First-principles data

cubic SnKCsCl6 (110) (space group F-43m) (3.7 Å thick layer) was studied in HSE06@PBE, where its theoretical lowest direct band-gap energy E_dir equals 4.336 eV. orthorhombic Ti2ZrN3 (space group Immm) was studied in PBEsol, where its DOS near EF (about ±0.2 eV) equals 0.418 states/eV per atom. Within PET-OMat-S+D3(BJ) (machine-learned potential), cubic HgTe (space group F-43m) is found to have a ΔEf of -0.09 eV/atom. As measured, HgTe (F-43m) has a formation enthalpy of -0.176 eV/atom (298 K). Within PBE+D3, an atomically thin sheet of monoclinic HgSnSe2 (space group Cm) (layer number N = 1) is found to have a mh* (harmonic average over directions) of 0.831 mₑ. Within PBEsol, the (0001) surface of Mg (space group R-3m) (20.8 Å film) is found to have a γ_surf of 0.61 J/m². In experiments on Mg (P63/mmc), the mean surface energy is 0.79 J/m². Neutral antisite Au on the Y sublattice (Au_Y) in B2 AuY (space group Pm-3m) (in the gold-rich limit, using a cell of 32 atoms) was studied in SevenNet-l3i5 (machine-learned potential), where its ΔEf equals -1.08 eV. PrH3O3 (space group P63/m) was studied in PBE, where its net magnetic moment μ equals 0.29 μB per atom. CaC2-type LaC2 (001) (6.5 Å thick layer) was studied in LDA, where its workfunction equals 4.34 eV.